crystal & theory & shortest distance to an Ir atom at the transition state of the lowest-barrier hop [Å] & adatom z coordinate at the saddle point of the easiest hop, with the clean surface's topmost atom at z = 0 [Å] & Bader partial charge at the lowest-barrier hop's transition state [e] & unsigned Hirshfeld spin moment of the adatom in the transition state for the easiest hop [μB] \\
\hline
isolated Ag adatom on Ir(100) & r2SCAN+rVV10 & 2.64 & 2.24 & 0.24 & 0.00 \\